Calculated properties

At the r2SCAN meta-GGA level, an O atom (bonded to 1 In and 2 Zn; 2.65 Å from the defect) at an O vacancy holding two H (charge +2; as one H on metal and a hydroxyl; the missing O was bonded to 2 In and 1 Zn; nearest metals In at 2.0 Å, Zn at 2.5 Å, Zn at 2.8 Å, Zn at 3.7 Å and Ga at 4.0 Å) in low-density amorphous InGaZnO₄ (4.75 g/cm³) (remark: such values missed their lab check; a learned potential made the glass; includes a lasting rearrangement of the glass) shows a ¹⁷O QCC (C_Q) of 5.17 MHz and a η (EFG) of 0.36.
According to LAK on r²SCAN geometries, an O atom (bonded to 3 In at 2.11 to 2.21 Å) in amorphous indium gallium zinc oxide with an atomic ratio of In:Ga:Zn = 2:1:1 (quenched structure 7, no defects) (remark: such values missed their lab check; a learned potential made the glass) has a ¹⁷O QCC (C_Q) of 5.46 MHz.